First-principles data

Within r2SCAN+rVV10, Cd3I4Cl2 (Pmmn, No. 59) is found to have a volume per atom of 32.6 Å3/atom. NbNaN2 (Pna2_1, No. 33) was studied in DFT-r2SCAN, where its formation energy per atom equals -1.00 eV atom⁻¹. Within HSE06, on the structure from r2SCAN, B3 BeTe is found to have an ε_∞ (HSE06) of 6.78. In experiments on BeTe (F-43m), the electronic permittivity is 7 (zinc blende, 298 K, infrared reflection). BiAgMg (F-43m, No. 216) was studied in r2SCAN+rVV10, where its volume per atom equals 24.4 Å3/atom.